Simulation summary

formula, symmetry, system, method, result
hexagonal Ni₃Sn, -, -, PBEsol+DMFT, largest lasting moment of a d shell in the paramagnet 0.088 μB; largest instantaneous moment of a d shell 0.984 μB; mass enhancement of the quasiparticles 1.511
orthorhombic CHf₂N₃Nb₂, Pmmm, -, PBEsol+DMFT, largest lasting moment of a d shell in the paramagnet 0.082 μB; largest instantaneous moment of a d shell 1.629 μB; mass enhancement of the quasiparticles 1.074
Cu3Au-type Pt₃V, -, under uniaxial strain of +1% in the [111] direction, PBEsol+DMFT, largest lasting moment of a d shell in the paramagnet 1.365 μB; largest instantaneous moment of a d shell 2.224 μB; mass enhancement of the quasiparticles 2.092
CaYNi2As2, P-3m1, -, PBEsol+DMFT, largest lasting moment of a d shell in the paramagnet 0.068 μB; largest instantaneous moment of a d shell 0.946 μB; mass enhancement of the quasiparticles 1.260
tetragonal W-Rh-Cu compound WRh₂Cu, I4/mmm, -, PBEsol+DMFT, largest lasting moment of a d shell in the paramagnet 0.049 μB; largest instantaneous moment of a d shell 1.244 μB; mass enhancement of the quasiparticles 1.060
trigonal C₃CrSiTa, P3m1, constrained to the TaMoSiC₃ lattice, PBEsol+DMFT, largest lasting moment of a d shell in the paramagnet 1.873 μB; largest instantaneous moment of a d shell 2.514 μB
tetragonal calcium cobalt silicide (CaCo₂Si₂), I4/mmm, constrained to the CaAg₂Si₂ lattice, PBEsol+DMFT, largest lasting moment of a d shell in the paramagnet 0.344 μB; largest instantaneous moment of a d shell 1.394 μB; mass enhancement of the quasiparticles 1.534
rhombohedral niobium gallium carbide (Nb₂GaC), R3̄m, -, PBEsol+DMFT, largest lasting moment of a d shell in the paramagnet 0.079 μB; largest instantaneous moment of a d shell 1.695 μB; mass enhancement of the quasiparticles 1.073